Simulation summary

Task: estimate the HSE06 on r²SCAN geometries result for interstitial H (charge 0; as H on metal; nearest metals Zn at 1.7 Å, In at 2.6 Å, In at 2.7 Å, Zn at 3.0 Å and Ga at 3.0 Å) in amorphous mixed oxide of indium, gallium and zinc in the atomic proportions 3:1:2 (remark: not checked against measurements; a learned potential made the glass; the structure isn't a minimum in HSE06; this form is never the stable one in HSE06).
Answer: standard deviation of the whole ESR pattern from In, Ga and H hyperfine splittings 21.8 mT, standard deviation of the whole ESR pattern from In, Ga and H hyperfine splittings (without the nucleus that adds most) 10.3 mT and participation ratio of the spin (as a share of a cell of about 170 atoms) 0.030

Task: estimate the LAK on r²SCAN geometries result for an O vacancy (charge +1; the missing O was bonded to 1 In and 2 Zn; nearest metals Zn at 1.7 Å, Zn at 1.9 Å, In at 2.4 Å, In at 3.4 Å and Zn at 3.6 Å) in a-InZnO (In:Zn = 1:1) (remark: not checked against measurements; a learned potential made the glass; it may ionize in a larger cell; this form is never the stable one in HSE06).
Answer: standard deviation of the whole ESR pattern from In, Ga and H hyperfine splittings 14.0 mT, standard deviation of the whole ESR pattern from In, Ga and H hyperfine splittings (without the nucleus that adds most) 10.8 mT and participation ratio of the spin (as a share of a cell of about 160 atoms) 0.053